First-principles data

magnesium aluminate spinel, Cu_Mg, 1 in 8
functional: hybrid DFT (HSE06)
theoretical occupied-unoccupied gap: 3.293 eV
total spin moment per cell: 1 μB
largest atomic spin magnetic moment: 0.826 μB

rubidium chloride [R3m], S_Cl (site 2 of 2), 1 in 14
functional: hybrid DFT (HSE06)
remark: doubtful: two programs disagree under PBEsol
largest atomic spin magnetic moment: 0.871 μB

Ba2CaReO6 [I4/m], Ta substituting for Re, 1 in 4
functional: DFT (PBEsol)
N(E) within ~0.4 eV of E_F: 0.340 states/eV per atom

LaBiO3 [P2_1/c], (010) facet, 6.3 Å film
functional: DFT (PBEsol)
ionization potential (IP): 4.94 eV